When LiCo2O4 in P2/m is calculated with G0W0 from HSE06, the smallest direct QP gap between same-spin bands from one-shot GW on HSE06 is 2.42 eV, the CBM exchange splitting (G0W0, HSE06 starting point) is 0.00 eV, the G₀W₀(HSE06) fundamental gap is 2.23 eV and the energy separation between spin-up and spin-down valence band maxima from one-shot GW on HSE06 is 0.00 eV.
When NiCoO3 in R-3 is calculated with G0W0 from HSE06, the smallest direct QP gap between same-spin bands from one-shot GW on HSE06 is 2.12 eV, the CBM exchange splitting (G0W0, HSE06 starting point) is 0.44 eV, the G₀W₀(HSE06) fundamental gap is 1.60 eV and the energy separation between spin-up and spin-down valence band maxima from one-shot GW on HSE06 is 0.38 eV.